{"compound": "a-SiO₂, surface OH number density = 4.1 per nm²", "system": "etch step (*O)3SiF + HF(g) → (*O)2SiF2 + *OH (HF breaking the Si-O back bond, with a neighbouring group of the surface as the proton's relay), starting geometry around one Si atom: Si-F bond of 1.59 Å, Si-O bonds of 1.60, 1.63 and 1.63 Å, in a cell of 1.45 nm²", "method": "ωB97M-V//r2SCAN+rVV10", "remark": "r2SCAN+rVV10 missed its lab check on barriers; one patch of a glass that a learned potential made; one site of one small amorphous model; the reference surface relaxed to a lower form; the surface is metastable, as it has a lower form", "forward activation barrier starting from the adsorbed reactant [eV]": 1.66, "TS energy relative to separated reactants [eV]": 1.05, "reverse activation barrier, Ea,rev [eV]": 2.51}
{"compound": "clean Si(001)-(2×1) surface", "system": "reaction NH3(g) → NH2* + H* (dissociative adsorption) at facing atoms of two dimer rows (bare Si and bare Si), A_cell = 2.36 nm²", "method": "HSE06-D3(BJ)//r2SCAN+rVV10", "remark": "r2SCAN+rVV10 missed its lab check on barriers; its electronic state is in doubt; the path was followed in a higher electronic state", "E(TS) − E(adsorbed reactants) [eV]": 1.42, "ETS relative to the separated reactants [eV]": -0.25, "activation energy of the backward reaction [eV]": 1.82}
{"compound": "hydrogen-terminated Si(001)-2×1 surface with one germanium atom just beneath the reaction site", "system": "reaction PH3(g) + H* → PH2* + H2(g) (exchange with a surface group; the two bonds swap partners) at a surface Si atom, in-plane supercell area 2.36 nm²", "method": "rev-vdW-DF2//r2SCAN+rVV10", "remark": "not checked against measurements", "surface reaction barrier from the adsorbed reactant, E_act [eV]": 2.02, "transition state energy with respect to the isolated reactants [eV]": 1.81, "activation energy of the reverse reaction starting from the adsorbed products [eV]": 2.16, "overall energy barrier including desorption (largest rise from any state to a later one) [eV]": 2.02}